First-principles data

1. TcCl2F5 in P-1, triclinic: DFT-HSE06 calculated E_gap 1.00 eV